Calculated properties

| Compound | Symmetry | Case | Theory | Remark | Result |
|---|---|---|---|---|---|
| Y2BiO2 | I4/mmm | (100) surface, 9.7 Å film | DFT-PBE | - | mean distance to the nearest neighbour 2.402 Å; distance between the film's outermost nuclei 7.921 Å; shortest distance between two atoms 2.099 Å |
| cubic indium(III) arsenide | F-43m, no. 216 | V_As× center, 32-atom simulation cell | DFT-PBEsol | - | calculated gap between filled and empty levels 0.000 eV |
| hexagonal Mo3CrN4 (molybdenum chromium nitride) | P-6m2, no. 187 | - | DFT-r2SCAN | doubtful | volume 9.5 Å³/atom |
| trigonal WNbSSe3 | P3m1, no. 156 | V_Se× center (site 1 of 3), 24-atom supercell, referenced to the pure elements | DFT-PBEsol | doubtful: it includes the strain energy of another functional's geometry | formation energy 3.26 eV |
| trigonal AlBN2(11-20) | P3m1, no. 156 | 7.1 Å thick film | DFT (LDA) | - | ionization potential 5.24 eV |
| rhombohedral AlInNSb | R3m, no. 160 | Ge_Sb center, 1-in-7 replacement | DFT-r2SCAN | - | lattice constant a 3.873 Å; lattice constant c 19.55 Å; mean distance from the doped site to its 4 nearest neighbours 2.474 Å; change in volume per atom -2.254 % |
| trigonal ordered Si0.5Ge0.5 | P3m1, no. 156 | V_Si× center, 36-site supercell, μ_Si at the Si-rich limit | MACE-MPA-0 (machine-learned potential) | - | formation energy 2.13 eV |
| orthorhombic TiTa3Mo4 intermetallic | Cmm2, no. 35 | - | DFT-PBE | - | density of states within about 0.4 eV of the Fermi level 0.874 states/eV per atom |
| fluorite-type platinum dialuminide | - | - | DFT-PBE | - | density of states within about 0.4 eV of the Fermi level 0.388 states/eV per atom |
| cubic HfP (hafnium monophosphide) | Fm-3m, no. 225 | - | DFT-PBEsol | doubtful: it includes the strain energy of another functional's geometry | formation energy -1.30 eV/atom |
| InBP2 | R3m | (11-20) surface, 3.6 Å film | DFT-r2SCAN | - | electron affinity 4.11 eV |
| hexagonal ZrTi2 intermetallic | P-6m2, no. 187 | (11-20) surface, 7.0 Å thick film | DFT-r2SCAN | - | surface energy 2.10 J/m2 |